* tetragonal AgAl3As2Se2 (space group No. 115): HSE calculated direct gap Eg^dir 2.07 eV, calculated band gap with SOC 2.00 eV
* trigonal AlSiTe3 (space group No. 162): the RPA on a reaction (on r2SCAN's orbitals, with some energies from r2SCAN+rVV10) (remark: with the correction of another form of a product) RPA energy release (−ΔE) for the O2 uptake reaction 9.20 eV per molecule
* tetragonal potassium aluminium hydride (KAlH4) (space group No. 123), (1 0 1) facet: r²SCAN (remark: perhaps lowered by a distortion) surface energy σ 0.25 J/m²
* W2Si (space group Fddd): the RPA on formation and cohesion (on r2SCAN's orbitals) RPA cohesive energy 7.22 eV per atom, formation energy in the random phase approximation -0.113 eV per atom